First-principles data

Crystal; Space group; Case; Method; Calculated E_gap [eV]
PtNaPS4; I4/mcm; P = 1 GPa; r2SCAN meta-GGA; 1.7